Calculated properties

r2SCAN+U, quasi-harmonic to first order gives LiNbO3-type NiPbO$_3$ a mean linear thermal expansion at 300 K by r2SCAN+U of 7.7 10⁻⁶/K, a mean linear thermal expansion from 300 to 1000 K by r2SCAN+U of 9.2 10⁻⁶/K, a mean Grüneisen parameter at 300 K by r2SCAN+U of 1.18 and a thermal pressure coefficient at 300 K by r2SCAN+U of 3.33 MPa/K.